HSE06 on r²SCAN geometries run on amorphous InGaZnO4 quenched at 3 K/ps, Ga atom (bonded to 4 O; 2.34 Å from the defect) at interstitial H (charge +1; as a hydroxyl; nearest metals Ga at 2.3 Å, In at 2.5 Å, In at 2.8 Å, In at 3.1 Å and Zn at 3.2 Å) (remark: such values missed their lab check; a learned potential made the glass) finished: NQCC C_Q for Ga-71 = 16.7 MHz